First-principles data

Crystal  Symmetry  Case  Theory  Remark  ΔE_sub [eV]
tetragonal AIS  -  gallium replacing indium, 1 in 10  r2SCAN  -  -0.20
Ti2In  I4/mmm  Pb substituting for In, 1 in 9  r2SCAN  -  0.29
Fe8Al  I4/mmm  Co substituting for Fe (next to 1 Al and 13 Fe), 1 in 24  r2SCAN  -  -0.35
orthorhombic Ni3Al2 intermetallic  Fdd2  cobalt replacing nickel (site 1 of 2), 1 in 18  PBEsol  -  0.55
monoclinic B6P5As  Cm  selenium replacing phosphorus (site 2 of 5), 1 in 10  HSE06  doubtful: it includes the strain energy of another functional's geometry  2.61
tetragonal Co2NiAl intermetallic  P4/mmm  tin replacing aluminum, 1 in 8  PBEsol  -  1.24
trigonal scandium tin antimonide Sc10Sn3Sb3  P31m  aluminum replacing antimony, 1 in 9  HSE06  -  1.22
orthorhombic yttrium aluminum carbide YAlC  Cmcm  germanium replacing aluminum, 1 in 12  LDA  doubtful: it includes the strain energy of another functional's geometry  0.61
tetragonal VNi intermetallic  P4/nmm  gold replacing nickel, 1 in 16  r2SCAN  -  0.70
cubic TiW7 intermetallic  Im-3m  magnesium replacing titanium, 1 in 4  PBEsol  -  2.81
pyrite-type PdN2  Pa-3  Zr substituting for Pd, 1 in 16  r2SCAN+rVV10  -  -2.58
tetragonal yttrium copper aluminum germanide Y2Cu4AlGe3  P-4m2  zinc replacing aluminum, 1 in 4  r2SCAN  -  0.34